With LAK, we obtain for neutral Va_{Rh} (5-fold site) in CaRh2Ge2 (P4/nmm, #129) (30-atom cell, from the pure elements) (remark: doubtful: it includes the strain energy of another functional's geometry) an energy of formation of 1.1 eV.
Calculations on RhIn2 (I4/mcm, #140) with HSE06 yield a DOS within ~0.4 eV of EF of 0.378 states/eV per atom.
With r²SCAN, we obtain for Zn_{In} in Ti3Cu4In (P4/mmm, #123) (1 in 4) a cell length a of 4.205 Å, a unit-cell edge length c of 6.550 Å, an average of the 14 shortest interatomic distances from the doping site of 2.767 Å and a relative change in volume per atom of -1.522 %.
With MACE-MPA-0 (machine-learned potential), we obtain for neutral Ta_{Ru} in TaRu2Rh (P4/mmm, #123) (32-atom cell, from the pure elements) an energy of formation of 0.1 eV.
Calculations on Pt2PdSe6 (P-31m, #162) with r2SCAN+D3(BJ) yield a formation energy per atom of -0.4 eV atom⁻¹.
With r²SCAN, we obtain for neutral Va_{Mg} (next to 1 S and 3 Te) in Mg2Zn2S3Te (P3m1, #156) (32-atom cell) an average outward breathing displacement of the defect's nearest neighbours of -0.216 Å and a maximum displacement of a host atom from its unrelaxed position of 0.282 Å.
Calculations on a free-standing 2D crystal of germanium selenide (GeSe) (R-3m, #166) (4 layers) with r2SCAN+rVV10 yield an electron effective mass m* of 0.26 m₀.
Calculations on Ti2Pt2S5O3 (Cm, #8) with PBEsol yield a cell volume per atom of 15 Å³/atom.